Computed values

| Formula | Space group | Case | Method | Remark | Result |
|---|---|---|---|---|---|
| Li1 Sb3 Zr2 | P-4m2, tetragonal | - | DFT-LDA | - | near-Fermi-level density of states (DOS, window half-width ≈ 0.4 eV) 0.527 states/eV per atom |
| S1 Se3 | Im-3m, cubic | - | AM05 | - | near-Fermi-level density of states (DOS, window half-width ≈ 0.4 eV) 0.493 states/eV per atom; Hill-averaged shear modulus GH 13.18 GPa; E_VRH 37.54 GPa; Poisson's ratio νH in the Hill approximation 0.424 |
| inverse Heusler Mn₂CoSi | - | - | DFT (PBE) | doubtful | near-Fermi-level density of states (DOS, window half-width ≈ 0.4 eV) 0.667 states/eV per atom; maximum atom-resolved spin moment 2.576 Bohr magnetons |
| CuBiOTe | P4/nmm | - | PW91 | doubtful | near-Fermi-level density of states (DOS, window half-width ≈ 0.4 eV) 0.132 states/eV per atom |
| C4 Si3 Ta1 | P3m1, trigonal | Vac_Ta×, 32-atom cell | GFN1-xTB (tight binding) | - | near-Fermi-level density of states (DOS, window half-width ≈ 0.4 eV) 0.273 states/eV per atom |
| Mo1 Ta1 W2 | Ama2, orthorhombic | - | r2SCAN meta-GGA | - | near-Fermi-level density of states (DOS, window half-width ≈ 0.4 eV) 0.656 states/eV per atom; enthalpy of mixing ΔH_mix from the Ama2 end members WMo and WTa 9.214 meV atom⁻¹ |
| Ni3Cu3Sn2 | Pmm2 | - | DFT (PBE) | - | near-Fermi-level density of states (DOS, window half-width ≈ 0.4 eV) 0.528 states/eV per atom |
| lautite (CuAsS) | Pnma, orthorhombic | - | DFT (PBEsol) | - | near-Fermi-level density of states (DOS, window half-width ≈ 0.4 eV) 0.108 states/eV per atom |
| Nb1 Sb1 Te4 | P2/m, monoclinic | Mo_Nb, 1 in 4 | DFT (PBE) | - | near-Fermi-level density of states (DOS, window half-width ≈ 0.4 eV) 0.518 states/eV per atom |
| Li3 Pb1 | Fm-3m, cubic | Vac_Li× (next to 4 Li and 4 Pb), 32-atom cell | DFT (PBEsol) | - | near-Fermi-level density of states (DOS, window half-width ≈ 0.4 eV) 0.337 states/eV per atom |
| Cu1 O2 Zn1 | P3m1, trigonal | - | r2SCAN meta-GGA | - | near-Fermi-level density of states (DOS, window half-width ≈ 0.4 eV) 0.753 states/eV per atom |
| Mn3 Sn2 Ta3 | P-6m2, hexagonal | - | DFT (PBEsol) | - | near-Fermi-level density of states (DOS, window half-width ≈ 0.4 eV) 0.922 states/eV per atom; spin polarization P close to the Fermi level -3.53 %; maximum atom-resolved spin moment 1.814 Bohr magnetons |